## tetragonal ZnLa<sub>5</sub> (P4/mmm)
r2SCAN results
volume: 34.5 Å³ per atom

## trigonal MnCaCs<sub>2</sub>I<sub>6</sub> (P-3m1)
r2SCAN+U+rVV10 results
volume: 42.2 Å³ per atom

## SrPt(PO4)2 (C2/c)
r2SCAN results
volume: 12.8 Å³ per atom

## CsBrCl (I4/mmm)
r2SCAN+rVV10 results
volume: 39.7 Å³ per atom

## triclinic Co<sub>2</sub>KRbBr<sub>8</sub> (P1)
r2SCAN+U+rVV10 results
volume: 33.4 Å³ per atom

## ScPdSi2 (Cmcm)
r2SCAN results
volume: 16.4 Å³ per atom

## hexagonal Rh<sub>3</sub>Ca<sub>5</sub> (P6<sub>3</sub>/mcm)
r2SCAN results
volume: 23.9 Å³ per atom

## monoclinic PtMnCuO<sub>6</sub> (C2/c)
r2SCAN+U results
volume: 10.2 Å³ per atom

## Cs2Li2UTe4 (C2/m)
r2SCAN+rVV10 results
volume: 35.4 Å³ per atom

## orthorhombic MnBa<sub>2</sub>P<sub>2</sub> (Ibam)
r2SCAN+rVV10 results
volume: 28.3 Å³ per atom

## tetragonal CoTa<sub>4</sub>Si (P4/mcc)
r2SCAN results
volume: 15.8 Å³ per atom

## KHgInCl6 (P-31c)
r2SCAN+rVV10 results
volume: 28.8 Å³ per atom